HSE06 gives Ho3NTe3 in Pnma a ΔE$_f$ of -1.7 eV/atom.
Boltzmann equation in r²SCAN gives tetragonal MgAs$_2$ in No. 98 (temperature: 300, grain: 1) a r2SCAN BTE lattice thermal conductivity at 300 K, averaged over x, y and z of 7.22 W/m·K, a smallest principal value of the lattice thermal conductivity tensor at 300 K from the Boltzmann transport equation with r²SCAN of 6.25 W/m·K, a ratio of maximum to minimum directional lattice thermal conductivity at 300 K from the Boltzmann transport equation with the r2SCAN functional of 1.47, a r2SCAN BTE mode-averaged phonon linewidth normalized by frequency at 300 K of 0.82 %, a ratio of coherence conductivity κ$_c$ to total lattice thermal conductivity κ$_L$ at 300 K (BTE with the r2SCAN functional) of 1.23 % and a r2SCAN-BTE mean phonon thermal conductivity κ$_{ph}$ at 300 K with 1 nm grains of 0.501 W/m·K.
PBEsol+DMFT at 600 K with no U on the anions gives monoclinic NaNiCo$_3$O$_8$ in No. 12 (remark: as a metal, which may be false) a visible light transmittance of a 10 nm metal film (DMFT) of 45 %, a conductivity spectral weight from 0 to 0.5 eV in DMFT, normalised to its band-theory value of 58 %, a solar absorptivity of the planar metal surface from dynamical mean-field theory of 70 %, a DMFT-calculated linear absorption coefficient for 633 nm light of 22.8 per μm, a reflectivity at 633 nm (DMFT) of 30 % and an E$_g$ (paramagnetic, DMFT optics) of 0.0 eV.
r²SCAN gives hexagonal HfMoP in No. 189 an incompressibility of 216 GPa.